DFT results

MgTiO₃ (magnesium metatitanate) (space group C2/m) was studied in r²SCAN, where its calculated direct band gap equals 4.325 eV. Experimentally, MgTiO3 (geikielite, R-3) has a band gap of 3.7 eV.
Within PBE+rVV10L, VTaSe₄ (space group P-6m2) (+1.6% (0001) biaxial strain, out-of-plane dimension fixed) is found to have a net spin moment of 0.2 μ_B/atom.
Within r²SCAN, Fe₂SiP (space group Pmc2₁) (moments aligned ferromagnetically) is found to have a net spin moment of 0.4 μ_B/atom.
CdHgSeTe (space group P3m1) (+2.25% shear strain between [0001] and [11-20]) was studied in r²SCAN, where its average nearest-neighbor distance ⟨dNN⟩ equals 2.711 Å, its shortest Cd–X distance (X in the first shell) equals 2.658 Å and its longest Cd–neighbour distance in the first coordination sphere equals 2.808 Å.
Within PET-MAD-S 1.6 (machine-learned potential), NaCuTiN₂ (space group P-4m2) is found to have an E_f of -0.7 eV/atom.
IrCoSi₄ (space group R-3m) (at a pressure of 1.5 GPa) was studied in PBEsol, where its mean density of states in a window of roughly ±0.2 eV centred on EF equals 0.334 states/eV per atom.
Within PBE, HfSi₃C₄ (space group P3m1) (at a pressure of 3 GPa) is found to have a length of lattice vector a of 3.194 Å, a c-axis length of 10.61 Å, a mass density of 5.509 g/cc, an average nearest-neighbor distance ⟨dNN⟩ of 1.920 Å, a shortest C–X distance (X in the first shell) of 1.853 Å and a longest C–neighbour distance in the first coordination sphere of 2.068 Å.
GaGe₁₁ (space group Cm) was studied in PET-MAD-S 1.6 (machine-learned potential) (remark: doubtful: it relaxed to a cell whose proportions differ from the given one's by over 8%), where its K0 equals 60 GPa.